First-principles data

gaseous InH2(NEt2) (name: (diethylamido)dihydridoindium) was studied in ωB97X-D3(BJ), where its net Hirshfeld charge on the In atom equals 0.48 e, its lowest partial atomic charge (Hirshfeld) on a lone hydrogen attached to the central indium equals -0.15 e, its maximum Hirshfeld charge among terminal H ligands on the In center equals -0.14 e and its NEt2 ligand charge (Hirshfeld) equals -0.19 e.